Simulation summary

We ran transition-state theory on rev-vdW-DF2//r2SCAN+rVV10 (no better than guessing on published processes) on the initial uptake of AsH3 with no inhibitor on bare Ge(100) in the p(2×2) buckled-dimer reconstruction relative to OH-terminated amorphous SiO$_2$ (4.1 groups/nm²) (p$_{precursor}$ = 10 Pa) (remark: this method missed its lab check on sticking probabilities; first steps on ideal surfaces, not a film's selectivity; one patch of a glass that a learned potential made; the limits are for a further step that takes 1 s or no time; the slab has a lower form; this approach missed its lab check on selectivity; uptake on bare Ge may be too low) and found that its lower-bound log10 uptake selectivity (rate on bare Ge over rate on SiO$_2$) at 400 °C is 9.3, its lower-bound log10 uptake selectivity (rate on bare Ge over rate on SiO$_2$) at 500 °C is 6.4, its lower-bound log10 uptake selectivity (rate on bare Ge over rate on SiO$_2$) at 600 °C is 4.2, its high end of the range of log10(rate of uptake on adsorbate-free Ge / rate on SiO$_2$) at 400 °C is 17.3, its high end of the range of log10(rate of uptake on adsorbate-free Ge / rate on SiO$_2$) at 500 °C is 15.0 and its high end of the range of log10(rate of uptake on adsorbate-free Ge / rate on SiO$_2$) at 600 °C is 13.3.